Simulation summary

| Formula | Case | Functional | Remark | ¹⁷O NMR quadrupolar coupling parameter C_Q [MHz] |
|---|---|---|---|---|
| amorphous InGaZnO4 cooled from the melt at 270 K/ps | O atom (bonded to 1 In and 2 Ga at 1.85 to 2.15 Å), quenched structure 1, no defects | HSE06 on r2SCAN geometries | such values missed their lab check; a learned potential made the glass | 6.64 |